Calculated properties

1. Ba₂ZnO₃ (C2/c): DFT (r2SCAN) single-crystal elastic constant C11 108 GPa, single-crystal elastic constant C12 49.7 GPa, single-crystal elastic constant C13 60.8 GPa, single-crystal elastic constant C22 149 GPa, single-crystal elastic constant C23 64.5 GPa, single-crystal elastic constant C33 162 GPa
2. Y₂GaTe (Cmcm): r²SCAN+rVV10 single-crystal elastic constant C11 119 GPa, single-crystal elastic constant C12 39.5 GPa, single-crystal elastic constant C13 54.1 GPa, single-crystal elastic constant C22 128 GPa, single-crystal elastic constant C23 32.4 GPa, single-crystal elastic constant C33 122 GPa
3. TiNb2O7 (P1): DFT (r2SCAN) single-crystal elastic constant C11 306 GPa, single-crystal elastic constant C12 122 GPa, single-crystal elastic constant C13 99.3 GPa, single-crystal elastic constant C22 285 GPa, single-crystal elastic constant C23 79.1 GPa, single-crystal elastic constant C33 319 GPa
4. BaLaBS₄ (P2₁/m): DFT (r2SCAN) single-crystal elastic constant C44 30.5 GPa, single-crystal elastic constant C55 25.5 GPa, single-crystal elastic constant C66 16.3 GPa, single-crystal elastic constant C15 -22.5 GPa, single-crystal elastic constant C25 0.6 GPa, single-crystal elastic constant C35 -1.2 GPa
5. MgGa₂SnN₄ (I4̄2m): DFT (r2SCAN) single-crystal elastic constant C11 221 GPa, single-crystal elastic constant C12 132 GPa, single-crystal elastic constant C13 132 GPa, single-crystal elastic constant C33 235 GPa, single-crystal elastic constant C44 123 GPa, single-crystal elastic constant C66 127 GPa
6. La₅YIn₃ (P6₃/mcm): DFT (r2SCAN) single-crystal elastic constant C11 59.2 GPa, single-crystal elastic constant C12 36.6 GPa, single-crystal elastic constant C13 18.4 GPa, single-crystal elastic constant C33 83.4 GPa, single-crystal elastic constant C44 21.6 GPa
7. Pd₂AuIn₂ (P4/mbm): DFT (r2SCAN) (remark: elastically unstable) single-crystal elastic constant C11 104 GPa, single-crystal elastic constant C12 175 GPa, single-crystal elastic constant C13 110 GPa, single-crystal elastic constant C33 119 GPa, single-crystal elastic constant C44 52.4 GPa, single-crystal elastic constant C66 35.2 GPa
8. Ta₄C₃ (C2/m): DFT (r2SCAN) single-crystal elastic constant C46 15.5 GPa
9. V6Fe7 (R-3m): DFT (r2SCAN) single-crystal elastic constant C11 302 GPa, single-crystal elastic constant C12 95.5 GPa, single-crystal elastic constant C13 74.7 GPa, single-crystal elastic constant C33 308 GPa, single-crystal elastic constant C44 69.5 GPa, single-crystal elastic constant C14 18.7 GPa
10. Sc₆SbP₃S₂ (C2/m): DFT (r2SCAN) single-crystal elastic constant C44 87.1 GPa, single-crystal elastic constant C55 57.8 GPa, single-crystal elastic constant C66 53.0 GPa, single-crystal elastic constant C15 18.3 GPa, single-crystal elastic constant C25 -7.7 GPa, single-crystal elastic constant C35 -6.2 GPa
11. PtCr₂O₈ (C2/m): r²SCAN+rVV10 single-crystal elastic constant C46 -23.9 GPa
12. Sr₂Pd₄InSn (P3̄m1): DFT (r2SCAN) single-crystal elastic constant C11 132 GPa, single-crystal elastic constant C12 59.2 GPa, single-crystal elastic constant C13 23.7 GPa, single-crystal elastic constant C33 60.2 GPa, single-crystal elastic constant C44 16.5 GPa, single-crystal elastic constant C14 0.6 GPa